Simulation summary

* YHf5Zr10O29Cl [P1]: r2SCAN magnetic moment 0.0 μB/atom